First-principles data

cubic perovskite cesium calcium fluoride in Pm3̄m; DFT-PBEsol; cell volume per atom 18.2 Å³ per atom